Computed values

When WKRb₂Cl₈ (P1̄) is calculated with r²SCAN+U+rVV10, the site moments (W) is 0.64 μB. When YCrB₂O₆ (R3̄) is calculated with HSE06, the calculated band gap is 4.84 eV. We ran r2SCAN on MgRh2In (Fm-3m) and found that its nearest neighbours (Mg–Rh) is 2.72 Å and its nearest neighbours (Rh–In) is 2.72 Å. We ran r²SCAN shifted to the HSE06 gap + spin-orbit coupling on AgPb2Br5 (C2/c) and found that its refractive index at 589 nm (along b) is 2.50, its refractive index at 589 nm (at 36° from a) is 2.55 and its refractive index at 589 nm (at 30° from c) is 2.63. When BiAl2Se4 (P4/nnc) is calculated with r²SCAN+rVV10, the mean electron effective mass is 1.80 m_e. We ran r²SCAN shifted to the HSE06 gap on ZrLi₂F₆ (P2₁/c) and found that its refractive index at long wavelengths is 1.52, its electronic permittivity is 2.30, its refractive index at 589 nm is 1.53, its birefringence at long wavelengths is 0.027, its birefringence at 589 nm is 0.028 and its Abbe number is 85. When C₁₄H₂₈N₄O₁₈S₂V₂ (P1̄) is calculated with r²SCAN+rVV10 shifted to the HSE06 gap, the onset of direct absorption at 1 per μm is 4.01 eV, the calculated onset above band gap is 0.01 eV, the onset of direct absorption at 10 per μm is 6.05 eV, the direct absorption at 589 nm is 0.00 per μm and the efficiency of an ideal solar cell 0.5 μm thick by direct absorption is 0.0 %. We ran r2SCAN on Mn₃CrGe (Cm) and found that its nearest neighbours (Cr–Mn) is 2.63 Å and its nearest neighbours (Mn–Ge) is 2.67 Å. We ran r2SCAN on ordered Ba₀.₅Sr₀.₅Al₂O₄ (P3̄1m) and found that its gap slope with pressure is 56.7 meV/GPa, its calculated gap slope with log volume is -5.83 eV, its calculated least direct gap slope with log volume is -5.83 eV and its hydrostatic bulk modulus is 103 GPa. We ran r2SCAN on Ga₂Se₂S (Cc) and found that its field gradient Vzz (S) is -11.0 ×10²¹ V/m², its field gradient's asymmetry (S) is 0.09, its quadrupole coupling size (S) is 18.5 MHz and its highest NQR line (S) is 9.28 MHz. When Be₂MgCs₂Se₄ (C2/m) is calculated with r²SCAN+rVV10, the calculated least direct gap is 2.94 eV. We ran r²SCAN+rVV10 on C₄H₇N₃O₅S (Cc) and found that its electron mass (along c) is 5.9 m_e and its electron mass (along b) is 48 m_e. When CdHg₂SeS₂ (Cmc2₁) is calculated with HSE06, the calculated least direct gap is 0.83 eV, the calculated band gap with spin-orbit coupling is 0.79 eV and the calculated least direct gap with spin-orbit coupling is 0.79 eV. We ran r2SCAN on Au2RhIn (P4/mmm) and found that its reflectance (450 nm) is 44 %, its reflectance (550 nm) is 47 %, its reflectance (633 nm) is 51 % and its reflectance (650 nm) is 51 %. When CrPtGeO₆ (P4₂nm) is calculated with r2SCAN, the formation energy is -1.53 eV/atom. When TiFeBiPbO₆ (Imm2) is calculated with r²SCAN+U, the distance to the next valence band of its spin is 0.00 eV. When VHfAgO₅ (C2/c) is calculated with r²SCAN shifted to the HSE06 gap, the onset of direct absorption at 1 per μm is 3.70 eV, the calculated onset above band gap is 0.23 eV, the onset of direct absorption at 10 per μm is 3.80 eV, the direct absorption at 589 nm is 0.00 per μm and the efficiency of an ideal solar cell 0.5 μm thick by direct absorption is 0.6 %. When Fe₄Bi₃LaO₁₂ (Pm) is calculated with r²SCAN+U, the electron density of states mass is 4.5 m_e, the effective density of conduction states at 300 K is 2.4e+20 per cm³, the distance to the next conduction band of its spin is 0.01 eV, the hole mass is 2.2 m_e, the hole density of states mass is 3.7 m_e and the effective density of valence states at 300 K is 1.8e+20 per cm³. When MoNi5 (P-62m) is calculated with r2SCAN, the unscreened plasma energy of free electrons is 3.19 eV, the least unscreened plasma energy over polarisations is 3.08 eV, the sunlight absorbed by an opaque piece is 34 %, the daylight through a 10 nm film is 11 %, the width of hyperbolic range is 0.00 eV and the mean interband ε2 from 800 to 2500 nm is 64. When In₃PtNa₃O₈ (R3̄m) is calculated with r2SCAN, the formation energy is -1.66 eV/atom. We ran r2SCAN on Ni4PdAu (F-43m) and found that its shear modulus is 74.9 GPa, its Young's modulus is 199 GPa, its Poisson ratio is 0.33, its density is 12 g/cm³, its hydrostatic bulk modulus is 195 GPa and its universal anisotropy index is 0.18. We ran r²SCAN + spin-orbit coupling on Li₂NaPS₄ (I4̄2m) and found that its valence spin splitting is 11 meV, its valence spin splitting coefficient α is 0.13 eV Å and its conduction spin splitting is 0.00 meV. We ran r2SCAN on Al₂La₅ (Ibam) and found that its interband ε2 (0.5 eV) is 90, its interband ε2 (0.75 eV) is 58, its interband ε2 (1 eV) is 44, its interband ε2 (1.25 eV) is 37, its interband ε2 (1.5 eV) is 32 and its interband ε2 (2 eV) is 25. When Sr₅As₂P₆ (C2/m) is calculated with r²SCAN+rVV10, the mean Bader charge (Sr) is 1.44 e, the mean Bader charge (As) is -1.15 e and the mean Bader charge (P) is -0.81 e.